ordered Sc3.5In1.5N in I4/mmm, temperature: 300; HSE06; four-phonon scattering fraction for heat-carrying phonons at room temperature (BTE, HSE06): 5.6 %; thermal-conductivity-weighted median phonon mean free path at room temperature from HSE06 BTE calculations: 62.3 nm
gadolinium vanadate (GdVO4) in I41/amd, temperature: 300; HSE06; four-phonon scattering fraction for heat-carrying phonons at room temperature (BTE, HSE06): 6.3 %; thermal-conductivity-weighted median phonon mean free path at room temperature from HSE06 BTE calculations: 35.9 nm
Mn4Cu3SrO12 in Im-3; HSE06; four-phonon scattering fraction for heat-carrying phonons at room temperature (BTE, HSE06): 3.5 %
AgHg2InSe4 in I-42m, temperature: 300; HSE06; four-phonon scattering fraction for heat-carrying phonons at room temperature (BTE, HSE06): 42.3 %; thermal-conductivity-weighted median phonon mean free path at room temperature from HSE06 BTE calculations: 29.9 nm